DFT results

harmonic transition-state theory on optB88-vdW//rev-vdW-DF2 run on the reaction Si2H6* → 2 SiH3* on Si-terminated CoSi2(111) precovered with 1.8 PF3 per nm², 1.12 nm² cell (remark: the same calculation in rev-vdW-DF2 missed its lab check on clean surfaces' barriers) finished: log10(kf/s⁻¹) at 200 °C = 1.1, log10(kf/s⁻¹) at 300 °C = 2.8, log10(kf/s⁻¹) at 400 °C = 4.0, log10(k_rev/s⁻¹) at 300 °C, per site at unit coverages = -5.5, log₁₀ of the reaction probability per gas-surface collision at 300 °C, without blocking by the layer = -7.8